Computed values

* Si-O bond breaking by H$_{3}$PO$_{4}$(aq) in SiO$_{2}$ modeled as a SiF$_{3}$-OSi(OH)$_{3}$ cluster, no explicit water beyond the model, etchant concentration 1 mol·L⁻¹, associative mechanism: ωB97M-V/C-PCM//B3LYP-D4 (remark: this method missed its lab check; in ωB97M-V/SMD it lies below a neighboring minimum, so is no barrier from that side) G$_{rel}$ of the 2nd TS (H transfer, 25 °C, reference: reactants at infinite separation) 44.1 kJ/mol
* Si–Si bond rupture in aqueous medium with HF$_{2}$⁻ as the etching species (silicon represented by the cluster SiH$_{2}$(SiH$_{3}$)–SiH$_{3}$), no explicit water beyond the model, etchant concentration 1 mol·L⁻¹, associative mechanism: ωB97M-V/C-PCM//B3LYP-D4 (remark: this method missed its lab check; in ωB97M-V/SMD it lies below a neighboring minimum, so is no barrier from that side; with so few waters the separated reactants lie too high, so the etchant seems too reactive) free energy of the Si–Si cleavage transition state TS2 at 25 °C relative to the reactants at infinite separation 73.4 kJ/mol, G$_{rel}$ of the 3rd TS (H transfer, T = 25 °C, zero at separated reactants) 73.2 kJ/mol
* Ta–O bond cleavage in TaO(OH)$_{2}$-OTaO(OH)$_{2}$ (a cluster model of Ta$_{2}$O$_{5}$) by HF$_{2}$⁻ in aqueous solution, microsolvated by 4 extra waters, 1 mol/L etchant, metal binds the entering ligand first: ωB97M-V/SMD//B3LYP-D4 (remark: this method missed its lab check; no saddle was found, so a constrained structure stands in for it; includes the metal's uptake of water; the metal may hold too few waters; forms with a further bridge, which can be much lower, were left out) G$_{rel}$ of the second TS (H transfer and Ta–F bond formation, 25 °C, zero at the isolated reactants) -105.9 kJ/mol
* aqueous cleavage of the Si-Si bond of SiH(OH)-SiH2 in the ring SiH(OH)(SiH2)5 (a cluster model of amorphous silicon) by F⁻, with 3 extra explicit water molecules and 1 M etchant, via an associative route: LC-ωPBE-D3(BJ)/SMD//B3LYP-D4 (remark: this method missed its lab check; no saddle was found, so a constrained structure stands in for it) free energy of the Si–Si cleavage transition state TS2 at 25 °C relative to the reactants at infinite separation 73.1 kJ/mol
* the aqueous cleavage of the Si-Si bond of SiH-Si at a corner of a ten-atom cage cut from silicon and capped with H, as on a (111) face (a cluster model of silicon) by OH⁻ with N(CH3)4⁺, 3 further explicit waters, etchant at 1 mol/L, its parts already together, associative path: ωB97M-V/C-PCM//B3LYP-D4 (remark: this method missed its lab check; no saddle was found, so a constrained structure stands in for it) free energy of the Si–Si cleavage transition state TS2 at 25 °C relative to the reactants at infinite separation 26.4 kJ/mol
* the aqueous cleavage of the Si-Cl bond of Si(SiH3)3-Cl (a cluster model of silicon after a halogen's etch) by HF2⁻, no further explicit waters, etchant at 1 mol/L, associative path: ωB97M-V/SMD//B3LYP-D4 (remark: this method missed its lab check; no saddle was found, so a constrained structure stands in for it; with so few waters the separated reactants lie too high, so the etchant seems too reactive) G$_{rel}$(TS2) at 25 °C (Si–Cl bond rupture, isolated reactants = 0) -22.1 kJ/mol
* the aqueous cleavage of the Si-O bond of SiF3-OSi(CH3)3 (a cluster model of a silylated oxide or low-k film) by water, 3 further explicit waters, in pure water, associative path: PBE0-D3(BJ)/SMD//B3LYP-D4 (remark: this method missed its lab check; in ωB97M-V/SMD it lies below a neighboring minimum, so is no barrier from that side) G$_{rel}$ of the 2nd TS (H transfer, 25 °C, reference: reactants at infinite separation) 22.2 kJ/mol
* Zr-O bond breaking by H$_{3}$PO$_{4}$(aq) in ZrO$_{2}$ modeled as a Zr(OH)$_{3}$-OZr(OH)$_{3}$ cluster, microsolvated by 4 extra waters, 1 mol/L etchant, metal binds the entering ligand first: ωB97M-V/C-PCM//B3LYP-D4 (remark: this method missed its lab check; in ωB97M-V/SMD it lies below a neighboring minimum, so is no barrier from that side; includes the metal's uptake of water; the metal may hold too few waters; forms with a further bridge, which can be much lower, were left out) G$_{rel}$ of the 2nd TS (H transfer, 25 °C, reference: reactants at infinite separation) -130.0 kJ/mol